{"compound": "gaseous GaCl(OiPr)", "system": "name: chloro(isopropoxo)gallium", "method": "ωB97X-D3(BJ)", "Hirshfeld charge on Ga [e]": 0.41, "Hirshfeld charge on Cl [e]": -0.23, "OiPr Hirshfeld charge [e]": -0.18, "Hirshfeld ρs(Ga)": 0.67, "Hirshfeld ρs(Cl)": 0.14, "integrated Hirshfeld spin density on the isopropoxy group": 0.19}
{"compound": "gaseous GaOI⁻", "system": "doublet, anion of: iodooxogallium", "method": "ωB97X-D3(BJ)", "Hirshfeld charge on Ga [e]": 0.07, "Hirshfeld charge on O [e]": -0.64, "Hirshfeld charge on I [e]": -0.43, "Hirshfeld ρs(Ga)": 0.52, "Hirshfeld ρs(O)": 0.28, "Hirshfeld ρs(I)": 0.20}
{"compound": "gaseous Ga(MeCp)Me2⁺", "system": "doublet, cation of: dimethyl(methylcyclopentadienyl)gallium", "method": "ωB97X-D3(BJ)", "Hirshfeld charge on Ga [e]": 0.60, "Hirshfeld charge q(MeCp) [e]": 0.52, "Hirshfeld group charge of each methyl ligand [e]": -0.05, "Hirshfeld ρs(Ga)": 0.02, "Hirshfeld spin population of the methylcyclopentadienyl group": 0.97, "Hirshfeld ρs per Me ligand": 0}
{"compound": "gaseous GaF2Cl⁺", "system": "doublet, cation of: chlorodifluorogallium", "method": "ωB97X-D3(BJ)", "Hirshfeld charge on Ga [e]": 0.96, "partial charge per F atom (Hirshfeld) [e]": -0.19, "Hirshfeld charge on Cl [e]": 0.43, "Hirshfeld ρs(Ga)": 0.02, "per-atom F Hirshfeld spin population": 0.01, "Hirshfeld ρs(Cl)": 0.97}